URhGa5 (P4/mmm), (100) face, URhGa2 termination above 3 Ga and, on the other side, 3 Ga termination above URhGa2 by r2SCAN meta-GGA -> mean surface energy 1.40 J/m², mean tensile surface stress averaged over directions 1.3 N/m
GaSb (F-43m), Ni migration by the interstitial mechanism, zinc-blende, charge 0 by r2SCAN meta-GGA -> migration barrier (in all three dimensions) 0.46 eV
LaYAg2Sn2 (P3m1), (0001) face, half a layer of La termination above Sn and, on the other side, half a layer of La termination above Ag by r2SCAN meta-GGA -> mean surface energy 1.19 J/m², mean tensile surface stress averaged over directions 0.0 N/m
Bi3InS6 (Cmc21), (110) face, S termination above Bi by r2SCAN+rVV10 -> outer atoms move out from slab middle (S) -0.14 Å